Calculated properties

Calculations on BaAgAuF12 in Pmm2, No. 25 with r2SCAN+D4 (remark: doubtful: it includes the strain energy of another functional's geometry) yield an excess enthalpy over a mechanical mixture of P-4m2 BaAu2F12 and P-4m2 BaAg2F12 of -1.344 meV/atom.